Computed values

Within r2SCAN-D4 on a saddle from the learned potential OrbMol-v2, the bimolecular gas-phase exchange MoH2(O)Cl2 + SiH4 → MoH3(O)Cl + SiH3Cl (remark: not checked against measurements; DFT didn't confirm this saddle) is found to have a transition-state electronic energy relative to the separated reactants (singlet path) of 69.8 kJ/mol.

the aqueous cleavage of the Ge-Ge bond of GeH-Ge at a corner of a ten-atom cage cut from germanium and capped with H, as on a (111) face (a cluster model of germanium) by water (in neat water with 3 additional explicit waters, direct route without adduct formation) was studied in ωB97M-V/C-PCM//B3LYP-D4 (remark: this method missed its lab check; no saddle was found, so a constrained structure stands in for it), where its Gibbs energy of the first transition state relative to the separated reactants (Ge-O forms and Ge-Ge breaks, 25 °C) equals 179.5 kJ/mol.

breakdown of RhCl(PF3)2 already adsorbed on rhodium (100) into RhCl(PF3)* and PF3* was studied in rev-vdW-DF2 (remark: this method missed its lab check; it probably has a faster way to split), where its energy of the transition state relative to the gas-phase reactant equals -3.90 eV.

Within DD-PBE0 on HSE06 geometries, a molybdenum dopant on a gallium site in GaN (gallium nitride) (charge +1, spin 1, about C3v symmetry, nucleus: N with 4 Ga at 1.94 to 1.95 Å, 4.98 Å from the atom with the most spin, mean of 3 alike) is found to have an isotropic ¹⁴N hyperfine coupling a of 0.72 MHz, an axial ¹⁴N hyperfine coupling b (A∥ = a + 2b) of 0.12 MHz, a quadrupole coupling eQVzz/h of ¹⁴N of 0.17 MHz and a net spin on the atom (in its Voronoi cell) of 0.004 electrons.

Within one-shot HSE06 on r2SCAN+rVV10 orbitals and geometries, a vacuum-separated HfO2 (011) slab containing 8 cation planes and constructed from the non-centrosymmetric orthorhombic structure (space group Pca2_1) (bulk P ∥ c, 1×2 cell, 3 × [F⁻(ads) on the +P face, substitutional F_O on the −P face] per 74 Å² cell) (remark: not checked against measurements; the bare film is only metastable; it may have no barrier to the lower form; only metastable) is found to have a change in ionisation energy from the bare film (from the bulk band edge, mean of both faces) of 0.98 eV.

A Ga atom (bonded to 4 O at 1.83 to 1.92 Å) (the higher in coupling of 2 such) in Ga2O3 in the amorphous state (melt-quench model no. 6, without defects) was studied in r2SCAN with semicore states (remark: such values missed their lab check; a learned potential made the glass), where its quadrupole coupling C_Q of ⁷¹Ga equals 35.0 MHz.

a free-standing Hf0.5Zr0.5O2 slab (parent phase: non-polar orthorhombic Pbcn, orientation: (100), cation layers: 8) (indexing cell: 4.9 × 5.7 × 5.2 Å, cation order: alternating Hf/Zr planes, adsorbates: none) was studied in HSE06 on r2SCAN+rVV10 geometries (remark: not checked against measurements; it may have no barrier to the lower form; only metastable), where its surface energy (mean of both faces) equals 1.9 J/m², its energy relative to the bulk monoclinic (P21/c) phase equals 518.9 meV per cation and its magnitude of the difference between its faces' vacuum levels equals 0.00 eV.

A pair made of an aluminum dopant on a silicon site and a boron dopant on a carbon site in 4H-silicon carbide (4H polytype, charge +1, spin 1/2, on the hexagonal site of Si and the quasi-cubic site of C, about Cs symmetry, nucleus: B with 3 Si at 1.93 to 1.96 Å and 1 Al at 2.38 Å, part of the defect and with the most spin) was studied in r2SCAN on HSE06 geometries (remark: this charge is never the stable one; probably depends on the cell's size; a mean over unlike nuclei or directions; in a test radical the isotropic part was over 25% off the all-electron value), where its isotropic ¹¹B hyperfine coupling a equals 14.2 MHz and its axial ¹¹B hyperfine coupling b (A∥ = a + 2b) equals 11.0 MHz.

A Mo atom (bonded to 4 N, and to 2 Mo of the surface) of intact adsorbed Mo(NtBu)2(NMe2)2 on adsorbate-free Mo(110) (adsorbed at a surface density of 0.65 × 10¹⁴ per cm²) was studied in PBEsol ΔSCF on r2SCAN+rVV10 geometries (remark: not checked against measurements; at best metastable, as a reacted form is lower; less sure for a transition metal in a compound), where its core-level Mo 3d5/2 binding-energy shift (relative to Mo bonded to 4 N in gaseous Mo(NtBu)2(NMe2)2, after adding the adsorbate-free surface's work function) equals -1.93 eV.

iodine transfer from adsorbed SiI3N(CH3)2 to the Si-terminated HfSi(210) surface (b < c < a setting) to form adsorbed SiI2N(CH3)2 was studied in harmonic transition-state theory on RPBE//rev-vdW-DF2 (remark: an adsorbate has partly split; it probably has a faster way to split; further bonds break past the saddle), where its log10 of the forward rate constant in s⁻¹ (200 °C) equals 11.3, its log10 of the forward rate constant in s⁻¹ (300 °C) equals 11.5 and its log10 of the forward rate constant in s⁻¹ (400 °C) equals 11.7.

The reaction 1/2 F2(g) → F(surface) on initially bare Nb(110), after adsorbing 9.8 F per nm² (0.92 nm² cell) was studied in r2SCAN+rVV10 (remark: this method missed its lab check), where its mean reaction energy (from zero up to this coverage) equals -5.14 eV and its mean reaction energy (from 6.5 per nm² up to this coverage) equals -5.07 eV.

Within r2SCAN+rVV10, tetragonal P42/nmc Hf0.5Zr0.5O2 with Ge and Ti substituting 3.12% and 3.12% of the cations, respectively (fully relaxed Hf15Zr15GeTiO64 supercell, one special quasi-random structure) is found to have a mean bond length of Ge of 1.790 Å.

the gas-phase reaction GeH3OCH3 + CH3OH → GeH2(OCH3)2 + H2 was studied in transition-state theory with Eckart tunneling on ωB97M-V//ωB97X-D3(BJ) (remark: this method missed its lab check on rates), where its log10 of the rate constant in cm³ molecule⁻¹ s⁻¹ (100 °C, high-pressure limit) equals -33.8, its log10 of the rate constant in cm³ molecule⁻¹ s⁻¹ (200 °C, high-pressure limit) equals -29.8, its log10 of the rate constant in cm³ molecule⁻¹ s⁻¹ (300 °C, high-pressure limit) equals -27.1 and its log10 of the rate constant in cm³ molecule⁻¹ s⁻¹ (400 °C, high-pressure limit) equals -25.2.

F absorbed interstitially just under the Si-terminated (112) surface of MoSi2 (tetragonal) (F adlayer at 9.7 at./nm² (8 at./cell), most weakly held atom buried at its energetically preferred site no more than 2.15 Å down, rest of the layer still on the surface) was studied in rev-vdW-DF2, where its vibrational frequency of F in the fixed host (lowest of three modes) equals 245 cm⁻¹, its vibrational frequency of F in the fixed host (middle of three modes) equals 320 cm⁻¹ and its vibrational frequency of F in the fixed host (highest of three modes) equals 468 cm⁻¹.

An O atom (in C2H6InO3; bonded to 2 O) of the adsorbed product of the step O-InMe2* + O3 → O-InMe(CH2-OOOH)* (earlier: InMe3 binds at O-H and loses Me as CH4) on hydroxylated bixbyite In2O3(111) surface with 3.4 bridging OH groups per nm² (adsorbed at a surface density of 0.56 × 10¹⁴ per cm²) was studied in r2SCAN ΔSCF on r2SCAN+rVV10 geometries (remark: not checked against measurements; the product may have lower forms), where its initial-state part of the O 1s shift (relative to O bonded to 2 O in gaseous O3) equals -4.82 eV.

cyclo[C(CH2CH2)CHCHCHCH](ads) on RuAl(110), Al/Ru-terminated was studied in r2SCAN+rVV10//rev-vdW-DF2 (remark: the same calculation in rev-vdW-DF2 missed its lab check; the slab's lower magnetic state isn't used), where its formation energy (against CH4(g) and H2(g)) equals 6.27 eV.

The reaction Si-C + H2S → Si-SH + H-C of one molecule with one Si-C bond in organosilicate glass (SiCOH) with CH2 as a quarter of its bridges (modelled as Si32C16O48H32) (at one 1.87 Å bond picked for a low transition state, with the attacked Si bonded to 2 O and 2 C, and the leaving C to 2 H and 2 Si at angles of 109°, 110° and 111° to the bond, at the transition state) was studied in r2SCAN+rVV10 (remark: the glass is a bond-switching model), where its Bader charge of the attacked Si equals 2.95 e, its Bader charge of the leaving C equals -1.09 e, its Bader charge of the molecule's S equals -0.52 e and its Bader charge of the transferred H equals 0.09 e.

Within RPBE//rev-vdW-DF2, the reaction Ni(Me-amd)2(g) + Si2H6(g) → NiSi2(s) + 2 HMe-amd(g) + 2 H2(g) (HMe-amd: N,N'-dimethylacetamidine, Me-amd: N,N'-dimethylacetamidinate) (remark: this method missed its lab check, putting depositions too far uphill) is found to have an electronic reaction energy of -2.52 eV, a reaction free energy with each gas at 1 bar (200 °C) of -3.44 eV, a reaction free energy with each gas at 1 bar (300 °C) of -3.65 eV and a reaction free energy with each gas at 1 bar (400 °C) of -3.86 eV.

The band of the O-H stretch of OH bonded to Ru and Si (one mode per cell) at the reacting site before the step O-Ru(C5H5)* + H2O → O-Ru(OH)* + CpH (earlier: RuCp2 binds at O-H and loses Cp as CpH) on Q³ α-cristobalite SiO2(101) surface (4.9 SiOH nm⁻²) (in-plane cell area of 1.6 nm²) was studied in PBEsol, where its mean length of the stretching bonds equals 0.973 Å.

A substitutional iridium atom in C (carbon) in Fd-3m (q = -1, n_def = 1 × 10²⁰ cm⁻³, no scattering by free carriers) was studied in r2SCAN + T-matrix and Boltzmann transport (remark: this method missed its lab check on dopants that give free carriers), where its reduction of the lattice thermal conductivity at 300 K equals 85 % and its added thermal resistivity at 300 K equals 2.5 m K/kW.

Within harmonic transition-state theory on r2SCAN+rVV10//rev-vdW-DF2, Si2Cl6* → SiCl2SiCl3* + Cl* on Si-terminated CoSi2(111) with 8.1 Cl nm⁻² preadsorbed (in-plane cell area 1.12 nm²) (remark: the same calculation in rev-vdW-DF2 missed its lab check on clean surfaces' barriers; the saddle has no imaginary mode on a rigid slab; the surface itself rearranges; the layer rearranges into a higher form than its reference, and a lower one may exist; the saddle is mainly another motion than the bond's breaking; may be too fast, as any rise to the separated fragments isn't counted) is found to have a log10 of the reaction probability per collision from the gas (300 °C, if the layer doesn't block it) of -39.3.

The reaction O-Zr(NEt2)3* + H2O → O-Zr(NEt2)2(OH)* + HNEt2 (co-reactant's ligand exchange; following O-H* + Zr(NEt2)4 → O-Zr(NEt2)3* + HNEt2; the grafted Zr is bonded to two O of the surface) on hydroxylated monoclinic ZrO2(-111) surface bearing 4.5 bridging OH per nm² (in-plane supercell area of 1.33 nm²) was studied in transition-state theory on HSE06-D3(BJ)//r2SCAN+rVV10 (remark: r2SCAN+rVV10 missed its lab check on barriers; the barrier may be largely the molecule's release from another site), where its log10 of the rate of crossing the barrier in s⁻¹ (from the gas at 1 Torr, per free site, 300 °C) equals 0.7, its log10 of the rate of crossing the barrier in s⁻¹ (from the gas at 1 Torr, per free site, 400 °C) equals 0.9, its log10 of the rate constant of crossing the barrier in s⁻¹ (from the adsorbed state, 100 °C) equals -4.1, its log10 of the rate constant of crossing the barrier in s⁻¹ (from the adsorbed state, 200 °C) equals -0.5, its log10 of the rate constant of crossing the barrier in s⁻¹ (from the adsorbed state, 300 °C) equals 1.9 and its log10 of the rate constant of crossing the barrier in s⁻¹ (from the adsorbed state, 400 °C) equals 3.5.

One impact of a neutral 25 eV Ar atom on unpassivated a-InGaZnO4 (0 K slab, normal-incidence trajectory whose line lies 0.86 Å from O 2.0 Å under the top and 1.02 Å from Zn 2.0 Å under the top, taken at the projectile's force maximum) was studied in r2SCAN+rVV10 on r2SCAN geometries (remark: not checked against measurements; one trajectory, not a mean; a learned potential made the glass), where its potential energy (relative to the slab at rest and the projectile far away) equals 14.06 eV.

A Zn atom (bonded to 4 O; 2.48 Å from the defect) at interstitial H (charge +1; as a hydroxyl; nearest metals Zn at 2.5 Å, Zn at 2.5 Å, In at 2.6 Å, In at 2.7 Å and In at 2.8 Å) in amorphous In-Ga-Zn oxide (In:Ga:Zn = 1:3:2) was studied in LAK on r2SCAN geometries (remark: such values missed their lab check; a learned potential made the glass), where its quadrupole coupling C_Q of ⁶⁷Zn equals 21.0 MHz.

Pt migration by the vacancy mechanism in Ag in Fm-3m (path: the lowest for long-range travel, on Ag's site, paired with a vacancy of Ag) was studied in PBEsol (remark: a rival form or path lies close; this method missed its lab check), where its migration barrier at a hydrostatic volume change of -1.5% equals 1.357 eV, its migration barrier at a hydrostatic volume change of +1.5% equals 1.295 eV, its migration barrier at -2% biaxial strain in the (111) plane in the most favourable orientation equals 1.330 eV, its migration barrier at +2% biaxial strain in the (111) plane in the most favourable orientation equals 1.253 eV, its migration barrier at -1% strain under uniaxial stress along [100] in the most favourable orientation equals 1.296 eV and its migration barrier at +1% strain under uniaxial stress along [100] in the most favourable orientation equals 1.256 eV.

Within optB88-vdW on rev-vdW-DF2 geometries, an ordered monolayer of C6H6O (R-OH → RO* + ½ H2, R = phenyl) on bare Pt(111) (4.28 molecules per nm², 2 per cell) (remark: this kind of calculation missed its lab check; such changes were mostly too negative; noisy by about 0.05 eV) is found to have a change in work function on coating of -1.39 eV.

Within r²SCAN, V dissolved in Ni3Si (trinickel silicide) in Pm-3m (chemical potentials bounded by the elemental phases or spontaneous vacancy formation, competing compounds not considered) (remark: not checked against measurements) is found to have an equilibrium activation energy of diffusion as an interstitial, from its most stable site (Ni-rich) of 5.69 eV and an equilibrium activation energy of diffusion as an interstitial, from its most stable site (Si-rich) of 5.04 eV.

Within LAK on r2SCAN geometries, an O atom (bonded to 3 Ga; 2.43 Å from the defect) at interstitial H (charge +1; as a hydroxyl; nearest metals Ga at 2.4 Å, Ga at 2.4 Å, Ga at 2.8 Å, Ga at 3.0 Å and Ga at 3.1 Å) in amorphous ternary oxide containing gallium and zinc in a mole ratio of 5 to 1 (remark: such values missed their lab check; a learned potential made the glass) is found to have a quadrupole coupling C_Q of ¹⁷O of 4.04 MHz.

A Zn atom (bonded to 4 O; 3.70 Å from the defect) at an O vacancy (charge 0; the missing O was bonded to 2 In and 2 Zn; nearest metals In at 1.3 Å, Zn at 2.1 Å, In at 2.4 Å, Zn at 3.1 Å and Zn at 3.1 Å) in amorphous InGaZnO_x (In/Ga/Zn molar ratio 2/1/3) was studied in r²SCAN (remark: not checked against measurements; a learned potential made the glass; with the core hole its sign may differ), where its initial-state Zn 1s binding-energy shift (relative to its element's mean in the defect-free film) equals 0.31 eV and its initial-state Zn 1s binding-energy shift (relative to the same atom without the defect) equals 0.08 eV.

diffusion of the Ni self-interstitial along the coincidence interface of NiAl(110) with O-terminated α-quartz SiO2(0001) (matched at 15:8 surface cells, rotated by 30°, SiO2 strained by 2.9% and 0.8%) was studied in RPBE (remark: the same calculation in r2SCAN missed its lab check; an idealized interface; metastable, as the host can rebuild around the defect), where its migration barrier (along [001]) equals 1.81 eV, its migration barrier (along [1-10]) equals 1.99 eV, its migration barrier in the easiest direction minus the bulk's equals 1.63 eV and its migration barrier in the easiest direction minus the bulk's, plus the segregation energy equals -1.81 eV.

an isolated Bi adatom at a close-packed step edge of V(110) was studied in RPBE (remark: the same calculation in r2SCAN+rVV10 missed its lab check on barriers; the adatom is metastable, as it's lower once it enters or rearranges the surface; the program warned about an electronic state), where its barrier for descending the step by exchange, from its upper edge equals 0.362 eV and its Ehrlich-Schwoebel barrier by exchange (descent saddle less terrace saddle) equals 0.309 eV.

BeO (beryllium oxide) in P6_3mc (hexagonal wurtzite, shear plane (0001), shear direction [2-1-10], cell otherwise free to deform) was studied in PBEsol (remark: not checked against measurements), where its engineering shear strain at the peak stress equals 31.5 %.